iron trigallide (FeGa3) in P42/mnm was studied in DFT (LDA), where its computed minimum direct band gap equals 0.610 eV.
Within SCAN, SrBaHf2O6 in Fm-3m is found to have a computed band gap of 4.13 eV.
Ga2AsBi in P-4m2 was studied in AM05, where its V/N equals 27.7 A^3/atom.
Li2TaNbO6 in C2 (-0.5% uniaxial strain along [001]) was studied in DFT-PBE (remark: doubtful), where its direction-averaged hole mass mh (harmonic mean) equals 1.496 m₀.